rev-vdW-DF2//r2SCAN+rVV10 predicts that TaCl5 on an amorphous HfO2 film surface with [OH] = 6.7 nm⁻² (coverage 0.84 × 10¹⁴ cm⁻², molecular state) (remark: not checked against measurements; one small patch, and a learned potential made the glass; a bond of the surface opens) has an adsorption energy, defined as E(adsorbate/surface) − E(surface) − E(free adsorbate) of -2.16 eV.
r2SCAN+rVV10//rev-vdW-DF2 gives MoO2(acac)2 adsorbed on Mo(110) precovered with 3.4 C2H5 per nm² (1.75 nm² cell, acac: acetylacetonate) (remark: the same calculation in rev-vdW-DF2 missed its lab check on clean surfaces) an energy of adsorption (negative = exothermic) of -5.73 eV.